Simulation summary

* tetragonal tungsten triselenide (WSe₃) (P4/nmm): SevenNet-l3i5 (machine-learned potential) energy per atom referenced to the P4/ncc structure 180.1 meV atom⁻¹
* trigonal GeSSe (P3m1): rev-vdW-DF2 elastic tensor component C44 10.25 GPa
* Ga3PAs2 (Imm2): PBE0@PBE theoretical band gap 2.10 eV
* hexagonal NbVC₂ (P-6m2): PET-OMat-S (machine-learned potential) formation energy -0.14 eV per atom